Computed values

r2SCAN+rVV10 run on Ni2STaTe2 (space group P21/m) finished: Te 5p PDOS per atom integrated over occupied states = 4.2, Te 5p-band center vs. EF (occupied states) = -3.42 eV, S 3p PDOS per atom integrated over occupied states = 4.5, S 3p-band center vs. EF (occupied states) = -4.47 eV
r2SCAN run on Ge2K3LaO7 (space group P63/mmc) finished: Ge 4s PDOS per atom integrated over occupied states = 0.5, mean energy of the filled germanium 4s states measured from the valence band edge = -6.34 eV, Ge 4p PDOS per atom integrated over occupied states = 1.0, mean energy of the filled germanium 4p states measured from the valence band edge = -3.21 eV, O 2p PDOS per atom integrated over occupied states = 5.0, mean energy of the filled oxygen 2p states measured from the valence band edge = -1.49 eV
r2SCAN run on yttrium magnesium aluminum germanide (YMgAlGe2) (space group P3m1) finished: Y 4d PDOS per atom integrated over occupied states = 2.0, Y 4d-band center vs. EF (occupied states) = -2.88 eV, Al 3p PDOS per atom integrated over occupied states = 2.0, Al 3p-band center vs. EF (occupied states) = -4.47 eV, Ge 4s PDOS per atom integrated over occupied states = 1.4, Ge 4s-band center vs. EF (occupied states) = -8.98 eV
r2SCAN run on intermetallic Fe2MnAl (space group I4mm) finished: Fe 3d PDOS per atom integrated over occupied states = 6.8, Fe 3d-band center vs. EF (occupied states) = -2.63 eV, Mn 3d PDOS per atom integrated over occupied states = 5.7, Mn 3d-band center vs. EF (occupied states) = -2.89 eV, Al 3p PDOS per atom integrated over occupied states = 2.7, Al 3p-band center vs. EF (occupied states) = -3.70 eV
r2SCAN run on Zr4AlSnC2 (space group P-6m2) finished: Sn 5p PDOS per atom integrated over occupied states = 2.8, Sn 5p-band center vs. EF (occupied states) = -3.01 eV, C 2p PDOS per atom integrated over occupied states = 3.3, C 2p-band center vs. EF (occupied states) = -3.29 eV
r2SCAN+U run on As2Mn2O7 (space group C2/m) finished: O 2p PDOS per atom integrated over occupied states = 5.1, mean energy of the filled oxygen 2p states measured from the valence band edge = -3.79 eV
r2SCAN run on thallium copper hafnium sulfide (Tl2Cu2HfS4) (space group C2/m) finished: Tl 6s PDOS per atom integrated over occupied states = 1.9, mean energy of the filled thallium 6s states measured from the valence band edge = -5.30 eV, Tl 6p PDOS per atom integrated over occupied states = 0.9, Cu 3d PDOS per atom integrated over occupied states = 9.7, mean energy of the filled copper 3d states measured from the valence band edge = -2.42 eV, Hf 5d PDOS per atom integrated over occupied states = 2.7
r2SCAN+rVV10 run on C9H25NOPbSi2 (space group P-1) finished: N 2p PDOS per atom integrated over occupied states = 4.5, mean energy of the filled nitrogen 2p states measured from the valence band edge = -2.26 eV, H 1s PDOS per atom integrated over occupied states = 0.6, mean energy of the filled hydrogen 1s states measured from the valence band edge = -4.62 eV, Pb 6s PDOS per atom integrated over occupied states = 1.8, mean energy of the filled lead 6s states measured from the valence band edge = -5.87 eV
r2SCAN+rVV10 run on barium palladium arsenide (BaPdAs) (space group P-6m2) finished: Ba 5p PDOS per atom integrated over occupied states = 6.0, Ba 5p-band center vs. EF (occupied states) = -13.10 eV, Pd 4d PDOS per atom integrated over occupied states = 9.4, Pd 4d-band center vs. EF (occupied states) = -2.71 eV, As 4s PDOS per atom integrated over occupied states = 1.7, As 4s-band center vs. EF (occupied states) = -10.40 eV
r2SCAN+rVV10 run on barium gadolinium gold telluride (BaGdAuTe3) (space group Cmcm) finished: Ba 5p PDOS per atom integrated over occupied states = 6.0, mean energy of the filled barium 5p states measured from the valence band edge = -13.76 eV, Gd 5d PDOS per atom integrated over occupied states = 2.0, Gd 4f PDOS per atom integrated over occupied states = 7.1, mean energy of the filled gadolinium 4f states measured from the valence band edge = -5.67 eV, Au 5d PDOS per atom integrated over occupied states = 9.8
r2SCAN run on La2TiAu3Al4 (space group P-4m2) finished: Au 5d PDOS per atom integrated over occupied states = 9.5, Au 5d-band center vs. EF (occupied states) = -5.35 eV, Al 3p PDOS per atom integrated over occupied states = 2.4, Al 3p-band center vs. EF (occupied states) = -2.59 eV
r2SCAN run on intermetallic CaPd4AlSn2 (space group R-3m) finished: Pd 4d PDOS per atom integrated over occupied states = 9.4, Pd 4d-band center vs. EF (occupied states) = -3.48 eV, Al 3p PDOS per atom integrated over occupied states = 2.0, Al 3p-band center vs. EF (occupied states) = -4.40 eV, Sn 5s PDOS per atom integrated over occupied states = 1.4, Sn 5s-band center vs. EF (occupied states) = -7.92 eV
r2SCAN run on strontium rhodium phosphide (SrRh5P3) (space group Cmcm) finished: Rh 4d PDOS per atom integrated over occupied states = 8.3, Rh 4d-band center vs. EF (occupied states) = -2.95 eV, P 3p PDOS per atom integrated over occupied states = 3.5, P 3p-band center vs. EF (occupied states) = -4.82 eV
r2SCAN+rVV10 run on ClErH2 (space group P-3m1) finished: Er 5d PDOS per atom integrated over occupied states = 1.9, H 1s PDOS per atom integrated over occupied states = 1.2, mean energy of the filled hydrogen 1s states measured from the valence band edge = -4.35 eV, Cl 3p PDOS per atom integrated over occupied states = 5.3, mean energy of the filled chlorine 3p states measured from the valence band edge = -4.48 eV
r2SCAN run on intermetallic La4PdGa3 (space group Pmm2) finished: Ga 4s PDOS per atom integrated over occupied states = 1.1, Ga 4s-band center vs. EF (occupied states) = -5.96 eV, Ga 4p PDOS per atom integrated over occupied states = 2.2, Ga 4p-band center vs. EF (occupied states) = -1.49 eV
r2SCAN run on RuS3O9 (space group Cc) finished: Ru 4d PDOS per atom integrated over occupied states = 6.4, mean energy of the filled ruthenium 4d states measured from the valence band edge = -1.80 eV, S 3p PDOS per atom integrated over occupied states = 1.6, mean energy of the filled sulfur 3p states measured from the valence band edge = -6.85 eV, O 2p PDOS per atom integrated over occupied states = 4.7, mean energy of the filled oxygen 2p states measured from the valence band edge = -4.73 eV
r2SCAN+rVV10 run on platinum rhodium selenide (Pt2RhSe6) (space group C2/m) finished: Pt 5d PDOS per atom integrated over occupied states = 8.4, Pt 5d-band center vs. EF (occupied states) = -4.10 eV, Rh 4d PDOS per atom integrated over occupied states = 8.0, Rh 4d-band center vs. EF (occupied states) = -2.58 eV, Se 4p PDOS per atom integrated over occupied states = 4.2, Se 4p-band center vs. EF (occupied states) = -3.61 eV
r2SCAN run on scandium iron germanide (Sc2FeGe2) (space group C2/m) finished: Ge 4p PDOS per atom integrated over occupied states = 3.3, Ge 4p-band center vs. EF (occupied states) = -3.16 eV
r2SCAN+rVV10 run on Ba2ZrS4 (space group I4/mmm) finished: Ba 5p PDOS per atom integrated over occupied states = 6.0, mean energy of the filled barium 5p states measured from the valence band edge = -12.19 eV, Zr 4d PDOS per atom integrated over occupied states = 2.7, S 3p PDOS per atom integrated over occupied states = 5.1, mean energy of the filled sulfur 3p states measured from the valence band edge = -1.75 eV
r2SCAN run on intermetallic Rh5GaAl2 (space group Pbam) finished: Al 3p PDOS per atom integrated over occupied states = 2.0, Al 3p-band center vs. EF (occupied states) = -3.94 eV
r2SCAN run on intermetallic Ti2Pt3Ga (space group P2/m) finished: Ti 3d PDOS per atom integrated over occupied states = 2.8, Ti 3d-band center vs. EF (occupied states) = -2.24 eV, Pt 5d PDOS per atom integrated over occupied states = 8.9, Pt 5d-band center vs. EF (occupied states) = -4.13 eV, Ga 4s PDOS per atom integrated over occupied states = 1.1, Ga 4s-band center vs. EF (occupied states) = -7.93 eV
r2SCAN run on intermetallic SrYPd2In4 (space group Amm2) finished: In 5p PDOS per atom integrated over occupied states = 2.3, In 5p-band center vs. EF (occupied states) = -2.64 eV
r2SCAN run on sodium iridium boride (NaIr3B2) (space group P6/mmm) finished: Ir 5d PDOS per atom integrated over occupied states = 7.9, Ir 5d-band center vs. EF (occupied states) = -2.99 eV, B 2p PDOS per atom integrated over occupied states = 2.5, B 2p-band center vs. EF (occupied states) = -4.74 eV
r2SCAN+rVV10 run on cesium potassium tin bromide (CsK2Sn2Br7) (space group Imm2) finished: Sn 5p PDOS per atom integrated over occupied states = 1.5, Br 4p PDOS per atom integrated over occupied states = 5.5, mean energy of the filled bromine 4p states measured from the valence band edge = -2.36 eV